Q: What does ωB97M-V//r²SCAN+rVV10 with a CCSD(T) cluster correction give for the reaction SiH2Cl* → SiH* + HCl(g) (elimination from an adsorbed fragment; the group's Cl leaves with one of its own H atoms) at two bonded surface atoms (Ge-SiH2Cl and Ge-H) on H-terminated Si(110) except at the reaction site (cell cross-section 1.25 nm² parallel to the surface) (remark: not checked against measurements)?
A: The reaction energy to the separated products is 3.04 eV, the reaction energy with products still adsorbed is 2.90 eV and the energy of desorption of the gaseous product is 0.13 eV.

Q: What does CCSD(T)//ωB97X-D3(BJ) give for the Fe⁺ + F⁻ ion-pair channel in gas-phase electron–FeF collisions (remark: not checked against measurements; a ground state's spin is unsure)?
A: The thermochemical threshold at 0 K is 9.24 eV.

Task: estimate the PBEsol result for the band of the bend of OH bonded to Si (the 2nd highest in wavenumber of 3 such; one mode per cell) at the reacting site after the step O-H* + SiMe2(NMe2)2 → O-SiMe(NMe2)2* + CH4 on α-cristobalite SiO2(101) with 4.9 single silanols per nm² (1.6 nm² cell) (remark: such values missed their lab check in r2SCAN+rVV10; the product may have lower forms).
Answer: band position (harmonic approximation) 1049 cm⁻¹

Q: What does r²SCAN+rVV10//rev-vdW-DF2 give for Mo(CH3NCH2) on Si-terminated Mo5Si3(110) (remark: the same calculation in rev-vdW-DF2 missed its lab check)?
A: The ΔE_f [Mo(s), CH4(g), NH3(g), H2(g) reference] is 2.66 eV.

Q: What does ωB97X-D3(BJ) give for gaseous SiCl (name: chlorosilylidyne radical)?
A: The d(Si–Cl) is 2.063 Å.

Q: What does RPBE on rescaled rev-vdW-DF2 geometries give for oxygen outdiffusion at silicon-terminated tetragonal MoSi2(112) (1.2 O atoms/nm², from the lowest-energy site at a depth of 2.15–4.3 Å to the lowest-energy site within 2.15 Å below the surface) (remark: not checked against measurements)?
A: The ZPE-uncorrected overall barrier is 0.24 eV.

Task: estimate the r²SCAN result for the Ru(hcp)/Mo(bcc) interface in the (0001)/(110) orientation (stacking from bottom to top, 12:11 coincidence cell, strain ≤ 2%, close-packed rows rotated by 14° from one crystal to the next) (remark: this method missed its lab check; an idealized interface).
Answer: work of adhesion between lower Ru and upper Mo 4.97 J/m²

Q: What does rev-vdW-DF2 give for CH3I on Al/Ni-terminated NiAl(110) (remark: this method missed its lab check on binding energies)?
A: The ΔG_ads (harmonic approximation, 200 °C, 10 Pa) is 0.59 eV, the ΔG_ads (harmonic approximation, 300 °C, 10 Pa) is 0.81 eV and the ΔG_ads (harmonic approximation, 400 °C, 10 Pa) is 1.02 eV.

Q: What does RPBE//rev-vdW-DF2 give for COH* → CO* + H* on Rh(211)?
A: The activation energy from the adsorbed reactant is 0.45 eV.

Q: What does HSE06 ΔSCF on r²SCAN geometries give for a Ga atom (neighbours O at 1.83, 1.86 and 1.86 Å; H at 1.61 Å; nearest metal Zn at 2.85 Å; 1.61 Å from the defect) at an O vacancy holding one H (charge -1; as H on metal; the missing O was bonded to 1 Ga and 2 Zn; nearest metals Ga at 1.8 Å, Zn at 2.0 Å, Zn at 2.7 Å, Ga at 3.0 Å and Ga at 3.3 Å) in a-InGaZnO4 (cooling rate 3 K/ps) (remark: not checked against measurements; a learned potential made the glass; metals trap two of the electrons, and in HSE06 such forms are almost never as stable as charge +1; includes a lasting rearrangement of the glass; without the cell's charged background, about 0.2 eV higher per unit of positive charge)?
A: The Ga 2p chemical shift in binding energy, referenced to the average of all Ga sites in the defect-free film is 0.18 eV.

Q: What does r²SCAN+rVV10 give for an unsupported (101) nanosheet comprising 5 cationic layers of t-ZrO2 (P42/nmc) (indexed in a 3.6 × 3.6 × 5.2 Å basis, double-sided H2O adsorption, 1 per side per 45 Å² cell) (remark: this method missed its lab check)?
A: The E_surf (mean of both faces, relative to the crystal and free H2O at 0 K) is 0.86 J/m² and the average adsorption energy E_ads per H2O molecule, referenced to the clean slab (negative if favourable) is -1.716 eV.

Task: estimate the ωB97M-V/SMD//B3LYP-D4 with no outer waters result for aqueous-phase [In(H2PO4)2(H2O)4]+ (octahedral, singlet, ligand bound by 2 phosphoryl O, protonated at phosphoryl O ×4; ligand, in any protonation state: phosphate).
Answer: partial charge on In from IAO population analysis 1.64 e, average IAO charge per H2PO4 ligand -0.60 e, average intrinsic atomic orbital (IAO) charge per coordinated water molecule 0.14 e and net atomic charge of the most positive H from IAO population analysis 0.443 e

Q: What does PBE0-D3(BJ) give for the gas-phase reaction ScCl2(OMe) → ScCl2 + OMe?
A: The R(Sc-O_LG) in the reactant, LG = leaving group is 1.817 Å, the total Wiberg-Mayer bond order to the leaving ligand is 1.06, the reciprocal of the compliance constant of the bond that breaks is 414 N/m, the q_Bader(leaving ligand) in the reactant is -0.61 e and the vertical electronic dissociation energy (unrelaxed fragments) is 489 kJ/mol.

Task: estimate the r²SCAN + spin-orbit coupling + Boltzmann transport result for Ca2 Mg1 Pt2 (Immm) (remark: the same calculation in r2SCAN missed its lab check).
Answer: phonon-limited electrical resistivity along a at 373 K 12.0 μΩ cm, electron-phonon resistivity at 373 K along [010] 16.0 μΩ cm, electrical resistivity due to phonon scattering at 373 K, current along c 18.0 μΩ cm and orientationally averaged phonon-limited resistivity at 373 K 14.9 μΩ cm

Task: estimate the RPBE + transition-state theory with r²SCAN vibrations result for V_RhV_Si in RhSi (rhodium silicide) (P2_13) (remark: the same calculation in r2SCAN missed its lab check on diffusion in compounds; a lower path may exist).
Answer: log₁₀ of the defect's own diffusivity (cm²/s, not multiplied by defect concentration) at 300 °C -13.1

Q: What does rev-vdW-DF2 give for Ru(Me-amd)2(CO)2 adsorbed on Ru(0001) precovered with 12.6 Si per nm² (1.59 nm² cell, Me-amd: N,N'-dimethylacetamidinate) (remark: this method missed its lab check on clean surfaces; the surface itself rearranges; an adsorbed state may be short-lived; the layer has a lower arrangement that the search missed; the search may have missed a lower arrangement of the layer; it binds differently on the clean surface)?
A: The adsorption energy relative to that on the clean surface (positive = destabilized) is 2.75 eV.

Q: What does ωB97M-V/SMD//B3LYP-D4 give for aqueous-phase Ge–O bond scission by HF + H3O⁺ in the GeO2 model cluster Ge(OH)3-OGe(OH)3 (explicit solvation by 3 extra waters, 1 molar etchant in preassociated form, associative channel) (remark: this method missed its lab check)?
A: The ΔE_elec of the reactant complex vs. separated reactants is -63.0 kJ/mol, the electronic energy of the first transition state (Ge-F bond formation) relative to the separated reactants is -54.7 kJ/mol, the relative electronic energy of the first intermediate (adduct, separated reactants = 0) is -74.8 kJ/mol, the electronic energy ΔE of the second TS (transfer of H) measured from the separated reactants is -71.5 kJ/mol, the electronic energy of the adduct intermediate IM2 with respect to the separated reactants is -83.3 kJ/mol and the electronic energy ΔE of the third TS (rupture of the Ge–O bond) measured from the isolated reactants is -70.1 kJ/mol.

Task: estimate the PBEsol result for Al0.67Sc0.33N (wurtzite), Ca content 4.17% and Ti content 4.17% of cation sites (zero pressure, one Al28Sc16Ti2Ca2N48 SQS) (remark: the same calculation in HSE06 missed its lab check).
Answer: calculated band gap E_g (counting any defect levels) 2.49 eV

Q: What does DD-r²SCAN give for a bromine-on-oxygen substitution in monoclinic hafnium oxide (O site type: 3 × Hf at mean 2.08 Å, spin polarization 0 μB at q = +5 and 1 μB at q = +4) (remark: it has rearranged away from the named sites; one charge is never the lowest (negative U); an unsure charge correction; the host itself traps this carrier about as well)?
A: The ε(5+/4+) − E_v is 0.57 eV and the E_c − ε(5+/4+) is 6.01 eV.

Task: estimate the rev-vdW-DF2 result for MoOI* → MoI* + O* on Mo(110) (remark: this method missed its lab check).
Answer: activation energy from the adsorbed reactant 0.39 eV

Task: estimate the rev-vdW-DF2 result for the reaction 1.321 TaSi2(s) + TaI5(g) → 0.4643 Ta5Si3(s) + 5/4 SiI4(g) (remark: this method missed its lab check, putting depositions too far uphill).
Answer: reaction energy from total electronic energies -0.09 eV, free energy of reaction, ΔG_r, at 200 °C and a partial pressure of 1 bar for each gas -0.26 eV, free energy of reaction, ΔG_r, at 300 °C and a partial pressure of 1 bar for each gas -0.30 eV and free energy of reaction, ΔG_r, at 400 °C and a partial pressure of 1 bar for each gas -0.33 eV

Q: What does transition-state theory on r²SCAN+rVV10 give for the reaction Si-N + H2O → Si-OH + H-N of one molecule with one Si-N bond in amorphous Si36N22C28H54 (SiCN:H, [H] = 39 at.%) (local environment of one bond selected as typical: 1.72 Å long, 3 N and 1 C on the attacked Si, 1 H and 2 Si on the outgoing N, whose other bonds lie at 118° and 128° to it) (remark: not checked against measurements; the glass is a bond-switching model; other bonds change too; rough, as the saddle's unstable mode wasn't resolved; leaves out any barrier to the bond's final parting; no tunnelling or back reaction)?
A: The log10 prefactor (s⁻¹, incl. ZPE term, 900 °C) is 10.7.

Q: What does one-shot HSE06 on r²SCAN+rVV10 orbitals and geometries give for a free-standing (110) film of 6 cation layers cut from tetragonal (P42/nmc) Hf0.5Zr0.5O2 (indexed on a 3.6 × 3.6 × 5.2 Å cell, Hf and Zr in alternate planes, with 2 H2O taken up on each face per 26 Å² cell) (remark: not checked against measurements; it may have no barrier to the lower form; only metastable)?
A: The E_rel w.r.t. monoclinic P21/c bulk and H2O(g) at 0 K is 91.8 meV per cation.

Q: What does HSE06-D3(BJ) on r²SCAN+rVV10 geometries give for one Ne atom on free-standing monolayer h-BN with a ten-atom hole (two fused rings) whose 8 rim atoms each carry one H (the relaxed defect's two sides differ, and one is called the upper, at the transition state for passing through)?
A: The calculated Γ-point band gap (94-atom sheet supercell) is 5.63 eV.